DFT results

1. Ba₂Pd₄AuSb₃ in P4̄m2, no. 115, neutral Pd monovacancy (V(Pd)) (site 2 of 3), 30-site supercell, all Δμ = 0 relative to the elemental phases: GGA-PBEsol E_f 1.17 eV
2. CuAu-type NbIr, Ta-on-Nb substitution (Ta(Nb)), 1 out of 16: HSE density of states within about 0.4 eV of the Fermi energy 0.649 states/eV per atom